When the reaction O-H* + ZrCp(NMe2)3 → O-Zr(C5H5)(NMe2)2* + HNMe2 (ZrCp(NMe2)3 = (cyclopentadienyl)tris(dimethylamido)zirconium) at a full inhibitor layer of (dimethylamino)trimethylsilane (bound by SiMe3(NMe2) + H* → SiC3H9* + C2H7N; 2.5 per nm²) on amorphous HfO2 with 6.7 OH per nm² (1.19 nm² cell) is calculated with r2SCAN+rVV10 (remark: a surface atom is drawn up, over an unknown barrier; an unconfirmed saddle; one patch of a glass that a learned potential made), the reacting H–N bond distance at the saddle point is 1.51 Å, the reacting Zr–O bond distance at the saddle point is 2.37 Å, the reacting O–H bond distance at the saddle point is 1.06 Å and the reacting Zr–N bond distance at the saddle point is 2.24 Å.

We ran r2SCAN+rVV10 on the reaction [C3H2N2]H* + Hf(NMe2)4 → [C3H2N2]Hf(NMe2)3* + HNMe2 (Hf(NMe2)4 = tetrakis(dimethylamido)hafnium) at a full inhibitor layer of imidazole (bound by imidazole → C3H3N2* + ½ H2; 6.1 per nm²) on bare (110) face of tungsten (1.48 nm² supercell) and found that its min of the two reacting H-N distances at the TS is 1.02 Å, its transition-state H-N distance of the reacting pairs, longer of the two is 2.30 Å, its min of the two reacting Hf-N distances at the TS is 2.49 Å and its transition-state Hf-N distance of the reacting pairs, longer of the two is 2.58 Å.

We ran r2SCAN+rVV10 on the reaction [C4H10O3Si]H* + Hf(NMe2)4 → [C4H10O3Si]Hf(NMe2)3* + HNMe2 (Hf(NMe2)4 = tetrakis(dimethylamido)hafnium) at a full inhibitor layer of butyltrihydroxysilane (bound by Si(nBu)(OH)3 → SiC4H11O3* + ½ H2; 5.1 per nm²), less one molecule per cell, on bare Ru(0001) (1.57 nm² cell) (remark: the reference layer relaxed to a lower form) and found that its reacting H–N bond distance at the saddle point is 1.14 Å, its reacting Hf–O bond distance at the saddle point is 3.16 Å, its reacting O–H bond distance at the saddle point is 1.37 Å and its reacting Hf–N bond distance at the saddle point is 2.20 Å.